With r²SCAN, we obtain for Bi2Sb2SeSTe4 [Cm] a mh* (harmonic average over directions) of 0.417 mₑ and a BiSbSeTe2–BiSbSTe2 mixing energy (Cm endmembers as reference) of -0.118 meV atom⁻¹.

Calculations on a freestanding sheet of boron arsenide (BAs) [P3m1] (3L) with PW91 (remark: doubtful) yield a mh* (harmonic average over directions) of 0.144 mₑ.

Calculations on a freestanding sheet of WMoSe4 [Pmma] (3L) with r²SCAN yield a mh* (harmonic average over directions) of 0.895 mₑ.

With LDA, we obtain for K4Na4Si3GeAs8 [C2] (remark: doubtful) a mh* (harmonic average over directions) of 1.090 mₑ.

Calculations on Cd2HgZn2S5 [R3m] with r²SCAN+rVV10 yield a mh* (harmonic average over directions) of 0.394 mₑ.

Calculations on MgZnSiGeO6 [R3] with PBE (remark: doubtful) yield a mh* (harmonic average over directions) of 2.897 mₑ.

With LAK, we obtain for SrPbO3 [Imma] (remark: doubtful) a mh* (harmonic average over directions) of 0.849 mₑ.

With r²SCAN, we obtain for InGa3Al2P6 [P1] a mh* (harmonic average over directions) of 0.273 mₑ and a Ga2AlP3–In2AlP3 mixing energy (Imm2 endmembers as reference) of 8.348 meV atom⁻¹.

Calculations on KMgZn3AsO3 [Amm2] with PBE (remark: doubtful) yield a mh* (harmonic average over directions) of 0.319 mₑ.

Calculations on MgZnSiO4 [I212121] with PBEsol (remark: doubtful) yield a mh* (harmonic average over directions) of 3.032 mₑ.

Calculations on Cd3ZnSeSTe2 [Cm] with PBE+D4 yield a mh* (harmonic average over directions) of 0.166 mₑ and a Cd3ZnSe2Te2–Cd3ZnS2Te2 mixing energy (Cmm2 endmembers as reference) of 0.251 meV atom⁻¹.

With rev-vdW-DF2, we obtain for CdZnAsPS6 [P1] a mh* (harmonic average over directions) of 0.882 mₑ.